Calculated properties

We ran HSE06 on a fluorine interstitial defect neighboring a lithium substitutional on zinc in monoclinic IGZO (InGaZnO<sub>4</sub>) (space group No. 10) (cation-ordered cell, minimum-energy defect configuration for every charge state) (remark: the supercell may bias an open shell's anisotropy; not checked against measurements) and found that its P<sub>min</sub> (q = -1, E<sub>F</sub> at VBM), lowest principal value of the elastic dipole tensor P<sub>ij</sub> (P > 0 for expansion) is 2.4 eV, its intermediate principal component of the defect elastic dipole in charge state -1, Fermi energy at the valence-band maximum, positive for a defect that expands the host is 11.9 eV and its maximum eigenvalue of the elastic dipole tensor P<sub>ij</sub> for q = -1 and E<sub>F</sub> = E<sub>VBM</sub> (positive = expansive) is 13.8 eV.

When a bilayer of α-In2Se3-type Ga2S3 (fourfold side up) on α-In2Se3-type Ga2S3 (fourfold side down) in AbBcA CaBbC stacking (stacking notation starts at the bottom, capitals mark anions) is calculated with rev-vdW-DF2 (remark: not checked against measurements), the valence-band maximum (VBM) vs. vacuum above the slab is -5.521 eV and the CBM energy referenced to the top-surface vacuum level is -3.985 eV.

We ran r2SCAN on an O atom (neighbours In at 2.11 Å (which has 5 O), In at 2.17 Å (5 O), In at 2.20 Å (5 O); 2.7 Å from the defect) at interstitial H (charge -1; as H on metal; nearest metals Zn at 1.7 Å, In at 2.0 Å, In at 2.8 Å, In at 3.0 Å and Zn at 3.1 Å) in non-crystalline In–Ga–Zn oxide with [In]:[Ga]:[Zn] = 5:1:6 (remark: not checked against measurements; a learned potential made the glass; usually not the lowest form at this charge; without the cell's charged background, about 0.2 eV higher per unit of positive charge; with the core hole its sign may differ) and found that its initial-state O 1s core-level binding energy shift relative to the O average in the defect-free film is -0.56 eV and its change in the atom's initial-state O 1s binding energy on introducing the defect is -0.50 eV.

When the reaction Ti(CH3CH(CH3)O)2* → Ti(CH3CH(CH3)O)* + CH3CH(CH3)O* on Al-terminated γ-TiAl(110) is calculated with harmonic transition-state theory on r2SCAN+rVV10//rev-vdW-DF2 (remark: the same calculation in rev-vdW-DF2 missed its lab check on barriers; the energy of spin polarization is rev-vdW-DF2's; the slab's lower magnetic state isn't used), the base-10 logarithm of the forward reaction rate constant in s⁻¹ at 200 °C is -2.1, the base-10 logarithm of the forward reaction rate constant in s⁻¹ at 300 °C is 0.6, the base-10 logarithm of the forward reaction rate constant in s⁻¹ at 400 °C is 2.5 and the base-10 logarithm of the per-site reverse rate constant in s⁻¹ at 300 °C and unit coverages is 8.4.

When an isolated system of one neutral titanium atom and one neutral tantalum atom (most stable electronic state found, E = 0 for the dissociated atoms) is calculated with scalar-relativistic Hartree-Fock (remark: not checked against measurements; lacks spin-orbit coupling, which matters here), the energy relative to the separated atoms at R = 1 Å is 136.5 eV, the energy relative to the separated atoms at R = 1.1 Å is 86.06 eV, the energy relative to the separated atoms at R = 1.2 Å is 54.66 eV, the energy relative to the separated atoms at R = 1.3 Å is 34.98 eV, the energy relative to the separated atoms at R = 1.4 Å is 22.06 eV and the energy relative to the separated atoms at R = 1.5 Å is 14.11 eV.

When Ru(cyclo[CCHCHCHCH])(CH3)(CO)2 adsorbed on Ru(0001) is calculated with RPBE//rev-vdW-DF2 (remark: the same calculation in rev-vdW-DF2 missed its lab check), the formation energy relative to Ru(s), CH<sub>4</sub>(g), H<sub>2</sub>O(g) and H<sub>2</sub>(g) is 10.17 eV.

When rs-Al<sub>0.75</sub>Sc<sub>0.25</sub>N with 2.08 cation% Ca and 2.08 cation% Hf (fully relaxed Al<sub>34</sub>Sc<sub>12</sub>HfCaN<sub>48</sub> supercell, one special quasi-random structure) is calculated with r2SCAN (remark: the same calculation in r2SCAN+rVV10 missed its lab check), the E − E<sub>wz</sub> is 207.6 meV per formula unit.

We ran LAK ΔSCF on r2SCAN geometries on an In atom (with a share of the trapped electrons; neighbours O at 2.19, 2.21, 2.35 and 2.39 Å; nearest metal Ga at 2.83 Å; 3.14 Å from the defect) at interstitial H (charge -1; as a hydroxyl; nearest metals Ga at 2.5 Å, Ga at 2.6 Å, Ga at 2.6 Å, In at 2.9 Å and In at 2.9 Å) in amorphous In-Ga-Zn oxide (In:Ga:Zn = 2:3:1) (remark: not checked against measurements; a learned potential made the glass; it may ionize in a larger cell; metals trap two of the electrons, and in HSE06 such forms are almost never as stable as charge +1; without the cell's charged background, about 0.2 eV higher per unit of positive charge) and found that its core-electron binding energy shift ΔCEBE of In 3d from the In mean in the defect-free film is -0.62 eV.